| Compound | Space group | Functional | Result |
|---|---|---|---|
| orthorhombic Rb₂Li₃Cl₅ | Immm, no. 71 | r2SCAN shifted to the HSE06 gap | long-wavelength limit of the optical refractive index n∞ 1.60; high-frequency dielectric constant ε∞ 2.55; RI at 589 nm 1.61; birefringence Δn at long wavelengths 0.005; double refraction for 589 nm light 0.005; νd 51 |
| Sr3CaRhO6 | R-3c | HSE06 hybrid DFT | largest sphere-integrated Rh moment magnitude 0.59 Bohr magnetons |